Computed values

dried amorphous SiO2, with strained, exposed Si and 1.4 free OH per nm², N atom (bonded to 2 C and Ta; one of 3 alike) of intact adsorbed Ta(NMe2)5, coverage 0.69 per nm² / r²SCAN ΔSCF on r²SCAN+rVV10 geometries (remark: not checked against measurements; one small patch, and a learned potential made the glass; the surface is metastable, as it has a lower form; at best metastable, as a reacted form is lower) / ΔBE(N 1s) referenced to N with 2 C neighbors and one Ta neighbor in gaseous Ta(NMe2)5, 5-atom average: 1.49 eV / initial-state effect on the N 1s CLBE shift, referenced to N bonded to 2 C and Ta in Ta(NMe2)5 vapor, mean over 5 such atoms: 2.18 eV / final-state contribution to the N 1s core-level shift vs. N bonded to 2 C and Ta in gas-phase Ta(NMe2)5, averaged over 5 such atoms: -0.69 eV